DFT results

Calculations on a t-Hf₀.₅Zr₀.₅O₂ (100) slab in vacuum (P42/nmc, 8 cation layers) (indexing basis (a, b, c) = (3.6, 3.6, 5.2) Å, interleaved Hf and Zr planes, 2×1 surface mesh, both faces bare) with one-shot HSE06 on r²SCAN+rVV10 orbitals and geometries (remark: not checked against measurements; it may have no barrier to the lower form; only metastable; the k-mesh can miss a band edge) yield an electron affinity (from the bulk band edge, face with the higher vacuum level) of 3.20 eV and an electron affinity (from the bulk band edge, face with the lower vacuum level) of 1.70 eV.
Calculations on an isolated slab with 8 metal-atom layers built from bulk ferroelectric Pca21 HfO₂ in the (011) orientation (polar direction [001], 1×2 periodicity, adsorbed F⁻ (positive face) and F substituting for lattice O (negative face), each at 1 per 74 Å² cell) with one-shot HSE06 on r²SCAN+rVV10 orbitals and geometries (remark: not checked against measurements; the k-mesh can miss a band edge) yield an electron affinity (from the bulk band edge, polarization's positive face) of 1.77 eV and an electron affinity (from the bulk band edge, polarization's negative face) of 2.15 eV.
Calculations on a free-standing (111) film of 3 cation layers cut from monoclinic (P21/c) ZrO2 (with 4 × (O replaced by 2 F) on each face per 49 Å² cell) with HSE06 on r²SCAN+rVV10 geometries (remark: not checked against measurements; the k-mesh can miss a band edge) yield an electron affinity (from the bulk band edge, mean of both faces) of 5.23 eV.